Crystal  System  Method  Remark  Result
OH-terminated amorphous HfO2 (6.7 OH nm⁻²)  reaction O-H* + HfCl4 → O-HfCl3* + HCl at a full inhibitor layer of hexanethiol (bound by HexSH + OH* → C6H13S* + H2O; 4.2 per nm²), in-plane cell area 1.19 nm²  optB88-vdW//r2SCAN+rVV10  not checked against measurements; one patch of a glass that a learned potential made; the separated products may be too high  ΔE_rxn (separated reactants → separated products) 0.20 eV
the reaction Al(acac)Cl* → Al(acac)* + Cl* on Al/Rh-terminated RhAl(110)  acac: acetylacetonate  rev-vdW-DF2  this method puts whole depositions too far uphill  reaction energy at infinite separation of the adsorbed species 0.22 eV
OH* → H* + O* step on silicon-terminated C54-TiSi2(111)  -  optB88-vdW//rev-vdW-DF2  not checked against measurements  reaction energy at infinite separation of the adsorbed species -0.59 eV
ring-opening step cyclo[C(CC)CHCHCHCH]* -> CHCHCHCHCCC* on the Mo(110) surface  -  rev-vdW-DF2  not checked against measurements  reaction energy at infinite separation of the adsorbed species -0.13 eV
SiHF(ads) → SiH(ads) + F(ads) on Si-terminated tetragonal MoSi2(112)  -  rev-vdW-DF2  not checked against measurements; the surface itself rearranges  reaction energy at infinite separation of the adsorbed species -0.34 eV
methylated amorphous SiO2 (a model of SiOCH), with 2.8 Si-CH3 and 1.4 OH per nm², carrying the product of O-H* + Ru(dmbd)(CO)3 → O-Ru(CO)3(dmbd·H)*  reaction Ru(CO)3(dmbd·H)* + H2 → Ru(CO)2(dmbd·H)(H2)* + CO, in-plane cell area 1.45 nm²  optB88-vdW//r2SCAN+rVV10  not checked against measurements; one patch of a glass that a learned potential made; the slab may have a lower form  energy of the adsorbed products relative to the separated reactants 0.89 eV; ΔE_rxn (separated reactants → separated products) 1.12 eV; energy of desorption of the volatile product 0.22 eV
reaction Ti(N(CH3)2)2(CH3)Cl* + H* → Ti(N(CH3)2)2Cl* + CH4* on Al-terminated Al3Ti(110)  -  r2SCAN+rVV10//rev-vdW-DF2  this method puts whole depositions too far uphill  reaction energy at infinite separation of the adsorbed species -0.54 eV
dissociation step *CH2C(C)NC → *CH2CC + *CN on the (100) facet of CoSi terminated by both Co and Si  -  RPBE//rev-vdW-DF2  not checked against measurements  reaction energy at infinite separation of the adsorbed species 0.27 eV
RuCl4(ads) → RuCl3(ads) + Cl(ads) on Al-terminated RuAl(100)  -  optB88-vdW//rev-vdW-DF2  this method puts whole depositions too far uphill; a bond is so stretched that an adsorbate may be little more than its pieces  reaction energy at infinite separation of the adsorbed species -0.29 eV
OH-terminated amorphous TiO2 (4.1 OH nm⁻²)  reaction O-H* + Ru(tmm)(CO)3 → O-Ru(CO)3(tmm·H)* (Ru(tmm)(CO)3 = tricarbonyl(trimethylenemethane)ruthenium) at a full inhibitor layer of acetylacetone (enol) (bound by Hacac + OH* → C5H7O2* + H2O; 2.0 per nm²), in-plane cell area 1.46 nm²  HSE06-D3(BJ)//r2SCAN+rVV10  not checked against measurements; one patch of a glass that a learned potential made  energy of the adsorbed products relative to the separated reactants -0.30 eV
borophosphosilicate glass (BPSG) with 3 B and 2 P atoms per 14 Si atoms (Si28B6P4O75 cell)  reaction P=O + H2O → P(OH)-OH of one molecule with one P=O bond, at one 1.46 Å bond picked for a low product, with the attacked P bonded to 4 O, and the double bond's O to 1 P  PBE0-D3(BJ) on r2SCAN+rVV10 geometries  the same calculation in r2SCAN+rVV10 missed its lab check on reaction energies; the glass is a bond-switching model; other bonds change too  reaction energy relative to the gas-phase molecule and the pristine glass (negative = exothermic) -0.78 eV
scission of surface-bound CNC(CH2)NC into surface-bound CH2CNC and CN on Ru(0001) predosed with N to 3.9 atoms/nm²  slab cell with a surface area of 1.02 nm²  rev-vdW-DF2  not checked against measurements; the layer rearranges into a higher form than its reference, and a lower one may exist; the search may have missed a lower arrangement of the layer  reaction energy at infinite separation of the adsorbed species 0.23 eV
the reaction NbI* + H* → Nb* + HI* on Si-terminated NbSi2(10-12)  -  r2SCAN+rVV10//rev-vdW-DF2  this method puts whole depositions too far uphill; the surface itself rearranges  reaction energy at infinite separation of the adsorbed species 2.38 eV
Si44N62H26 model of a-SiN:H with 20% hydrogen content  reaction Si-N + CH3OH → Si-OCH3 + H-N of one molecule with one Si-N bond, arithmetic mean across 3 typical bonds  PBE0-D3(BJ) on r2SCAN+rVV10 geometries  the same calculation in r2SCAN+rVV10 missed its lab check on reaction energies; the glass is a bond-switching model; many such bonds gave no path; at some sites the attacked bond doesn't fully break; at some sites it includes a lasting rearrangement of the glass  reaction energy relative to the gas-phase molecule and the pristine glass (negative = exothermic) 1.95 eV
OH-covered m-ZrO2(-111) with 4.5 nm⁻² bridge-bonded OH  etch step *Zr + *OH + HCl(g) → *Zr-Cl + H2O(g) (HCl turning OH into H2O), 1.33 nm² slab cell  HSE06-D3(BJ)//r2SCAN+rVV10  not checked against measurements  ΔE_rxn (separated reactants → separated products) -0.69 eV; lowest reaction energy found among the sites, separated reactants to separated products -0.79 eV; reaction energy from the separated reactants to the adsorbed products, before desorption -1.90 eV; E_des(product) 1.21 eV
OH-terminated amorphous Al2O3 (7.2 OH nm⁻²)  reaction PH2(tBu) → C4H10P* + H* (by P-H scission, with the H going to the surface's O; PH2(tBu) = (tert-butyl)phosphine), in-plane cell area 1.11 nm²  rev-vdW-DF2//r2SCAN+rVV10  not checked against measurements; one patch of a glass that a learned potential made; the slab has a lower form  energy of the adsorbed products relative to the separated reactants 0.22 eV